First-principles data

r2SCAN+rVV10 predicts that CuAlGe2P4 [I-4] has a mass density of 3.87 g cm⁻³, a signed distance to the hull of all other phases (positive above) of -5 meV atom⁻¹ and a cohesive energy Ec of 4.06 eV per atom.

Meep, on r2SCAN predicts that Ta3Ge [P42/n] has a dense L/S contrast of the mask of 95.8 % and a mask's best-focus shift between two pitches of 5.0 nm.

r2SCAN predicts that a (102) slab of Si15As11 [P2/m] (remark: may be polar) has a surface energy per unit area of 0.3 J/m^2.

r2SCAN gives CaN2 [I4/mmm] a formation energy per atom of -0.6 eV per atom.

strained cells' stresses (r2SCAN) predicts that Ag2HgSiTe4 [Pc] has an input longitudinal modulus for the AMSET calculation of 62 GPa.

HSE06 predicts that Cs2Zn3Sn2Bi6 [I-43m] has a calculated energy gap of 0.6 eV.

r2SCAN, from the optical spectrum predicts that Mg3Zr9C2N10 [P-3m1] has a Drude plasma energy ħω_p of 4.78 eV.

r2SCAN gives HoVB4 [Cmmm] a mass density of 7.25 g cm⁻³, a signed distance to the hull of all other phases (positive above) of -33 meV atom⁻¹ and a density of states at the Fermi energy of 0.17 per eV per atom.

PBE0 gives LuBO3 [Cmcm] a calculated minimum direct energy gap of 6.55 eV and a mass density of 5.84 g cm⁻³. When LuBO3 (phase not stated) is measured, the density is 6.9 g/cm³.

r2SCAN+rVV10 gives a (001) slab of TiNb2 [Fmmm] a surface energy per unit area of 2.3 J/m^2.

r2SCAN+rVV10 predicts that a (011) slab of Ga3N2O2F11 [P21/c] has a surface energy per unit area of 0.3 J/m^2.

r2SCAN+D4 predicts that AgSbTe3 [R-3m] has a mass density of 7.15 g cm⁻³, a signed distance to the hull of all other phases (positive above) of 50 meV atom⁻¹ and a density of states at the Fermi energy of 0.49 per eV per atom.

r2SCAN gives a (0001) slab of ThMo2O8 [P-3m1] an ionization potential (IP) of 9.1 eV.

r2SCAN predicts that a (11-26) slab of CoAl3 [P63/mmc] (NM calculation) has a surface energy per unit area of 1.6 J/m^2.

r2SCAN+U predicts that MnAlF5 [Cmcm] has a mass density of 3.47 g cm⁻³ and a signed distance to the hull of all other phases (positive above) of 12 meV atom⁻¹. As measured, MnAlF5 (Ama2) has a density of 3.52 g/cm³ (pycnometry).

r2SCAN predicts that a (114) slab of Sc3Pd2Au4 [I4/mmm] has a surface energy per unit area of 1.4 J/m^2.

r2SCAN+rVV10 gives Dy6MgSc2HfS14 [Pm] a modulus of rigidity of 47 GPa and a Young modulus of 119 GPa.

Boltzmann equation in the hybrid HSE06 gives ThVN3 [R3c] (temperature: 300) a HSE06-BTE ⟨κl⟩ at room temperature of 4.56 W/mK, a HSE06-BTE phonon thermal conductivity at room temperature, minimised over all directions of 4.54 W/mK, a ratio of maximum to minimum directional lattice thermal conductivity at room temperature from the Boltzmann transport equation with HSE06 of 1.01, an avg. phonon linewidth/frequency (300 K, BTE, HSE06) of 3.12 % and a coherence fraction κC/κL at room temperature (HSE06, BTE) of 12.55 %.

r2SCAN gives Ba4AgHgGeSb [R3m] a B0 of 30 GPa.

HSE06 gives Al2VS4 [P-3m1] a calculated minimum direct energy gap of 1.96 eV.

r2SCAN gives a (001) slab of MoTc2Ge [P42/mmc] a surface energy per unit area of 1.8 J/m^2.

r2SCAN gives Y2Au2Sn [P42/mnm] a formation energy per atom of -0.9 eV per atom.

r2SCAN gives CsRh5S8 [C2/m] a mass density of 5.60 g cm⁻³, a signed distance to the hull of all other phases (positive above) of -5 meV atom⁻¹ and a cohesive energy Ec of 4.39 eV per atom.

r2SCAN+U predicts that Ba2Gd2Cu2Ti2O11 [Pmc21] has a lowest Γ-point optical vibrational wavenumber of 56 1/cm.

Boltzmann equation in the hybrid HSE06 predicts that Gd2CoIrB4 [P21/m] (temperature: 300) (remark: without scattering by spins, k-mesh untested) has a HSE06-BTE ⟨κl⟩ at room temperature of 18.07 W/mK, a HSE06-BTE phonon thermal conductivity at room temperature, minimised over all directions of 15.08 W/mK and a ratio of maximum to minimum directional lattice thermal conductivity at room temperature from the Boltzmann transport equation with HSE06 of 1.33.

r2SCAN predicts that the (011) surface of Ca6FeN5 [Pbcm] has a surface energy per unit area of 1.0 J/m^2.

r2SCAN gives HfCo3B2 [P6/mmm] a mass density of 10.43 g cm⁻³, a signed distance to the hull of all other phases (positive above) of 51 meV atom⁻¹, a cohesive energy Ec of 5.97 eV per atom and a density of states at the Fermi energy of 0.32 per eV per atom.

r2SCAN+rVV10 predicts that Tl4Ge8S3 [R-3m] has a modulus of rigidity of 24 GPa and a Young modulus of 58 GPa.

r2SCAN gives MgTeO4 [Cmmm] (temperature: 300, grain: 20) a maximum directional lattice thermal conductivity at room temperature from the Boltzmann transport equation with r2SCAN of 49.93 W/mK, an isotope-pure κph at room temperature, averaged over directions (BTE, r2SCAN) of 31.26 W/mK, a four-phonon (4ph) share of scattering among the phonons responsible for heat transport at room temperature from the Peierls–Boltzmann equation in r2SCAN of 5.0 %, a Λ50 at room temperature (phonon BTE, r2SCAN) of 62.8 nm, a r2SCAN-BTE κl ∥ a at room temperature of 29.94 W/mK and a b-axis lattice thermal conductivity at room temperature from the Boltzmann transport equation with r2SCAN of 11.01 W/mK.

HSE06 with spin-orbit coupling predicts that LuPtP [F-43m] has a HSE06+SOC band gap of 0.30 eV and an E_inv (HSE06, negative for inverted bands) of -0.94 eV.

r2SCAN+U gives infinite-layer SrFeO2 [P4/mmm] (temperature: 300) a four-phonon contribution to the total scattering rate of heat-carrying phonons at room temperature (BTE, r2SCAN+U) of 8.3 % and a r2SCAN+U BTE phonon MFP at 50% thermal conductivity accumulation at room temperature of 9.9 nm.

AMSET without the carriers' screening of phonons (r2SCAN's bands fitted to HSE06's, without spin-orbit coupling) gives FeSi-type OsSi (temperature: 600, bands: hse06, carriers: holes, doping: 19) a p-type Seebeck coefficient S (10¹⁹ cm⁻³, 600 K, AMSET) of 491 μV/K, an AMSET power factor S²σ at optimal hole doping at 600 K of 63.9 μW/(cm K²), a maximum p-type power factor along the best axis at 600 K from AMSET of 63.9 μW/(cm K²), an AMSET p-type PF_best/PF_worst at 600 K and the optimal doping for the best axis of 1.0 and a ZT_max (p-type, T = 600 K, κph assumed) of 1.76.